Simulation summary

−1%-strained Al37Ga8In3N48 containing C as an impurity by HSE (32% exact exchange) => formation energy ΔE_f from strain-free parent binaries 55 meV per cation
Ge in Al38Ga8In2N48 at +0.6% strain by HSE (32% exact exchange) => formation energy ΔE_f from strain-free parent binaries 28 meV per cation
−1%-strained Al20Ga28N48 containing Sn as an impurity by HSE (32% exact exchange) => formation energy ΔE_f from strain-free parent binaries 26 meV per cation
Sn-doped Al40Ga4In4N48 by HSE (32% exact exchange) => formation energy ΔE_f from strain-free parent binaries 53 meV per cation
Ge-doped Al18Ga28In2N48 by HSE (32% exact exchange) => formation energy ΔE_f from strain-free parent binaries 29 meV per cation
−2%-strained Al36Ga12N48 containing S as an impurity by HSE (32% exact exchange) => formation energy ΔE_f from strain-free parent binaries 50 meV per cation
−1%-strained Al40Ga8N48 containing Sn as an impurity by HSE (32% exact exchange) => formation energy ΔE_f from strain-free parent binaries 20 meV per cation
+2%-strained Al43Ga3In2N48 containing C as an impurity by HSE (32% exact exchange) => formation energy ΔE_f from strain-free parent binaries 36 meV per cation
Sn in Al28Ga20N48 by HSE (32% exact exchange) => formation energy ΔE_f from strain-free parent binaries 11 meV per cation
Sn-doped Al34Ga14N48 by HSE (32% exact exchange) => formation energy ΔE_f from strain-free parent binaries 9 meV per cation
Sn-doped Al35Ga10B3N48 by HSE (32% exact exchange) => formation energy ΔE_f from strain-free parent binaries 117 meV per cation
+0.9%-strained Al48N48 containing Se as an impurity by HSE (32% exact exchange) => formation energy ΔE_f from strain-free parent binaries -2 meV per cation
Se-doped Al39Ga9N48 by HSE (32% exact exchange) => formation energy ΔE_f from strain-free parent binaries 6 meV per cation
O-doped Al39Ga8In1N48 by HSE (32% exact exchange) => formation energy ΔE_f from strain-free parent binaries 16 meV per cation
O-doped Al42Ga5In1N48 by HSE (32% exact exchange) => formation energy ΔE_f from strain-free parent binaries 16 meV per cation